low-density amorphous structure of InGaZnO₄ at 5.24 grams per cubic centimetre, O atom (bonded to 1 In and 3 Zn; 3.66 Å from the defect) at an O vacancy holding one H (charge -1; as H on metal; the missing O was bonded to 1 In, 1 Ga and 1 Zn; nearest metals Zn at 1.5 Å, Ga at 1.9 Å, In at 2.2 Å, Zn at 2.7 Å and In at 3.1 Å)
functional: LAK on r2SCAN geometries
remark: such values missed their lab check; a learned potential made the glass; metals trap two of the electrons, and in HSE06 such forms are almost never as stable as charge +1
¹⁷O quadrupolar coupling constant C_Q: 2.43 MHz

amorphous In-Zn mixed oxide with a molar In-to-Zn ratio of 1:5, O atom (bonded to 1 In and 3 Zn; 2.47 Å from the defect) at interstitial H (charge +1; as a hydroxyl; nearest metals Zn at 2.4 Å, Zn at 2.5 Å, Zn at 2.5 Å, Zn at 2.6 Å and Zn at 2.7 Å)
functional: DFT (r2SCAN)
remark: such values missed their lab check; a learned potential made the glass; includes a lasting rearrangement of the glass
¹⁷O quadrupolar coupling constant C_Q: 1.41 MHz
electric field gradient asymmetry parameter: 0.70

amorphous In-Ga-Zn-O (In:Ga:Zn = 1:1:4), O atom (bonded to 1 Ga and 2 Zn; 1.71 Å from the defect) at interstitial H (charge +1; as a hydroxyl; nearest metals Zn at 2.3 Å, Ga at 2.5 Å, Zn at 2.5 Å, In at 2.6 Å and Zn at 2.9 Å)
functional: LAK on r2SCAN geometries
remark: such values missed their lab check; a learned potential made the glass; includes a lasting rearrangement of the glass
¹⁷O quadrupolar coupling constant C_Q: 3.90 MHz

amorphous In-Ga-Zn-O (In:Ga:Zn = 2:1:1), O atom (bonded to 1 In, 1 Ga and 2 Zn; 2.52 Å from the defect) at interstitial H (charge -1; as a hydroxyl; nearest metals Ga at 2.3 Å, Ga at 2.4 Å, Zn at 2.6 Å, Zn at 2.6 Å and Zn at 2.6 Å)
functional: HSE06 on r2SCAN geometries
remark: such values missed their lab check; a learned potential made the glass; it may ionize in a larger cell; metals trap two of the electrons, and in HSE06 such forms are almost never as stable as charge +1
¹⁷O quadrupolar coupling constant C_Q: 2.61 MHz

amorphous-phase Ga₂O₃, O atom (bonded to 3 Ga at 1.80 to 1.92 Å) (the higher in coupling of 2 such), defect-free, quenched sample 2
functional: HSE06 on r2SCAN geometries
remark: such values missed their lab check; a learned potential made the glass
¹⁷O quadrupolar coupling constant C_Q: 5.10 MHz

amorphous In-Zn mixed oxide with a molar In-to-Zn ratio of 2:1, O atom (of a hydroxyl; neighbours In at 2.19 Å (which has 5 O), In at 2.25 Å (6 O), In at 2.42 Å (6 O); H at 0.979 Å; 0.98 Å from the defect) at an O vacancy holding two H (charge +2; as one H on metal and a hydroxyl; the missing O was bonded to 4 In; nearest metals In at 2.1 Å, In at 2.2 Å, In at 2.7 Å, In at 3.1 Å and In at 3.5 Å)
functional: LAK on r2SCAN geometries
remark: such values missed their lab check; a learned potential made the glass
¹⁷O quadrupolar coupling constant C_Q: -6.59 MHz
electric field gradient asymmetry parameter: 0.56

amorphous In-Ga oxide (In:Ga = 1:5), O atom (bonded to 1 In and 2 Ga; 3.76 Å from the defect) at an O vacancy holding two H (charge +2; as one H on metal and a hydroxyl; the missing O was bonded to 3 Ga; nearest metals Ga at 2.0 Å, Ga at 2.2 Å, Ga at 2.6 Å, Ga at 3.2 Å and Ga at 3.4 Å)
functional: LAK on r2SCAN geometries
remark: such values missed their lab check; a learned potential made the glass
¹⁷O quadrupolar coupling constant C_Q: 6.07 MHz

amorphous In-Ga oxide (In:Ga = 1:2), O atom (bonded to 4 In at 2.11 to 2.29 Å), defect-free, quenched sample 2
functional: r2SCAN with semicore states
remark: such values missed their lab check; a learned potential made the glass
¹⁷O quadrupolar coupling constant C_Q: 2.47 MHz

amorphous Ga-Zn oxide (Ga:Zn = 2:1), O atom (bonded to 3 Ga at 1.83 to 2.03 Å), defect-free, quenched sample 1
functional: DFT (r2SCAN)
remark: such values missed their lab check; a learned potential made the glass
¹⁷O quadrupolar coupling constant C_Q: 5.91 MHz
electric field gradient asymmetry parameter: 0.07

amorphous In-Ga-Zn-O (In:Ga:Zn = 4:1:1), O atom (bonded to 3 In and 1 Ga at 1.87 to 2.28 Å), defect-free, quenched sample 2
functional: HSE06 on r2SCAN geometries
remark: such values missed their lab check; a learned potential made the glass
¹⁷O quadrupolar coupling constant C_Q: 3.65 MHz

amorphous-phase In₂O₃, O atom (bonded to 4 In; 3.23 Å from the defect) at an O vacancy (charge 0; the missing O was bonded to 3 In; nearest metals In at 1.5 Å, In at 2.0 Å, In at 2.3 Å, In at 3.4 Å and In at 3.6 Å)
functional: HSE06 on r2SCAN geometries
remark: such values missed their lab check; a learned potential made the glass; it may ionize in a larger cell
¹⁷O quadrupolar coupling constant C_Q: -3.33 MHz

amorphous In-Ga-Zn-O (In:Ga:Zn = 1:3:2), O atom (bonded to 3 Ga; 2.84 Å from the defect) at an O vacancy holding two H (charge 0; as two H on metals; the missing O was bonded to 2 Ga and 1 Zn; nearest metals Ga at 1.9 Å, Ga at 2.0 Å, Zn at 2.2 Å, Ga at 3.1 Å and Ga at 3.2 Å)
functional: HSE06 on r2SCAN geometries
remark: such values missed their lab check; a learned potential made the glass
¹⁷O quadrupolar coupling constant C_Q: 6.44 MHz

amorphous In-Ga-Zn-O (In:Ga:Zn = 5:1:3), O atom (bonded to 1 In and 2 Ga; 3.06 Å from the defect) at an O vacancy (charge +2; the missing O was bonded to 2 In, 1 Ga and 1 Zn; nearest metals In at 2.3 Å, In at 2.3 Å, Zn at 2.5 Å, Ga at 2.9 Å and In at 3.3 Å)
functional: LAK on r2SCAN geometries
remark: such values missed their lab check; a learned potential made the glass; the structure isn't a minimum in HSE06; includes a lasting rearrangement of the glass
¹⁷O quadrupolar coupling constant C_Q: 4.82 MHz

amorphous In-Ga-Zn-O (In:Ga:Zn = 2:3:1), O atom (bonded to 2 In, 1 Ga and 1 Zn; 3.32 Å from the defect) at an O vacancy (charge +2; the missing O was bonded to 1 In, 1 Ga and 1 Zn; nearest metals In at 2.8 Å, Zn at 2.9 Å, Ga at 3.1 Å, In at 3.3 Å and Ga at 3.5 Å)
functional: DFT (r2SCAN)
remark: such values missed their lab check; a learned potential made the glass; includes a lasting rearrangement of the glass
¹⁷O quadrupolar coupling constant C_Q: -2.80 MHz
electric field gradient asymmetry parameter: 0.74

amorphous In-Ga-Zn oxide (In:Ga:Zn = 2:2:1), O atom (bonded to 3 In and 1 Ga at 2.09 to 2.29 Å), defect-free, quenched sample 5
functional: r2SCAN with semicore states
remark: such values missed their lab check; a learned potential made the glass
¹⁷O quadrupolar coupling constant C_Q: -2.12 MHz

amorphous In-Ga-Zn-O (In:Ga:Zn = 5:1:6), O atom (bonded to 1 In and 3 Zn; 3.18 Å from the defect) at an O vacancy holding one H (charge -1; as H on metal; the missing O was bonded to 3 In; nearest metals In at 1.9 Å, In at 2.2 Å, In at 2.4 Å, In at 2.5 Å and Ga at 3.6 Å)
functional: HSE06 on r2SCAN geometries
remark: such values missed their lab check; a learned potential made the glass; it may ionize in a larger cell; metals trap two of the electrons, and in HSE06 such forms are almost never as stable as charge +1; includes a lasting rearrangement of the glass
¹⁷O quadrupolar coupling constant C_Q: -1.19 MHz

amorphous In-Ga-Zn oxide (In:Ga:Zn = 3:1:1), O atom (bonded to 4 In; 3.34 Å from the defect) at interstitial H (charge -1; as a hydroxyl; nearest metals In at 2.7 Å, In at 2.7 Å, In at 2.9 Å, In at 3.0 Å and Ga at 3.0 Å)
functional: LAK on r2SCAN geometries
remark: such values missed their lab check; a learned potential made the glass; metals trap two of the electrons, and in HSE06 such forms are almost never as stable as charge +1
¹⁷O quadrupolar coupling constant C_Q: -1.64 MHz

amorphous In-Ga mixed oxide with a molar In-to-Ga ratio of 2:1, O atom (bonded to 3 In at 2.05 to 2.10 Å), defect-free, quenched sample 2
functional: r2SCAN with semicore states
remark: such values missed their lab check; a learned potential made the glass
¹⁷O quadrupolar coupling constant C_Q: 5.35 MHz

amorphous In-Ga-Zn-O (In:Ga:Zn = 1:4:1), O atom (bonded to 1 In and 2 Ga; 1.71 Å from the defect) at interstitial H (charge +1; as a hydroxyl; nearest metals Ga at 2.4 Å, Ga at 2.5 Å, Ga at 2.6 Å, Ga at 2.6 Å and In at 2.7 Å)
functional: HSE06 on r2SCAN geometries
remark: such values missed their lab check; a learned potential made the glass
¹⁷O quadrupolar coupling constant C_Q: 4.81 MHz

amorphous In-Ga-Zn oxide (In:Ga:Zn = 3:1:2), O atom (bonded to 4 In; 3.44 Å from the defect) at interstitial H (charge +1; as a hydroxyl; nearest metals Ga at 2.7 Å, In at 2.8 Å, In at 2.8 Å, In at 2.8 Å and Zn at 2.9 Å)
functional: DFT (r2SCAN)
remark: such values missed their lab check; a learned potential made the glass; includes a lasting rearrangement of the glass
¹⁷O quadrupolar coupling constant C_Q: 2.60 MHz
electric field gradient asymmetry parameter: 0.36

amorphous In-Zn mixed oxide with a molar In-to-Zn ratio of 1:3, O atom (neighbours Zn at 1.99 Å (which has 4 O), Zn at 2.04 Å (5 O), Zn at 2.05 Å (5 O), In at 2.14 Å (5 O); 3.56 Å from the defect) at an O vacancy (charge 0; the missing O was bonded to 2 In and 2 Zn; nearest metals In at 1.7 Å, Zn at 2.3 Å, In at 2.5 Å, Zn at 2.6 Å and Zn at 3.1 Å)
functional: HSE06 on r2SCAN geometries
remark: such values missed their lab check; a learned potential made the glass; it may ionize in a larger cell; includes a lasting rearrangement of the glass
¹⁷O quadrupolar coupling constant C_Q: 2.01 MHz
electric field gradient asymmetry parameter: 0.51

amorphous In-Ga mixed oxide with a molar In-to-Ga ratio of 1:1, O atom (bonded to 1 In and 2 Ga; 3.33 Å from the defect) at an O vacancy (charge +2; the missing O was bonded to 2 In and 1 Ga; nearest metals In at 2.1 Å, In at 2.4 Å, Ga at 2.6 Å, Ga at 3.6 Å and In at 3.7 Å)
functional: LAK on r2SCAN geometries
remark: such values missed their lab check; a learned potential made the glass; includes a lasting rearrangement of the glass
¹⁷O quadrupolar coupling constant C_Q: 5.71 MHz